Calculated properties

| Crystal | Case | Functional | Remark | Result |
|---|---|---|---|---|
| sinoite (Si$_2$ON$_2$) | interstitial Pt, chemical potentials referenced to the elemental phases | HSE | a lower state may be missing; a hybrid suits this metal reservoir poorly; not checked against measurements | formation energy with Fermi level at valence band top (charge -4) 26.25 eV |
| AlHCl2(ads) → AlCl2(ads) + H(ads) on IrAl(110) with mixed Al/Ir termination | - | optB88-vdW//rev-vdW-DF2 | the same calculation in rev-vdW-DF2 missed its lab check | energy of the transition state relative to the gas-phase reactant -2.76 eV |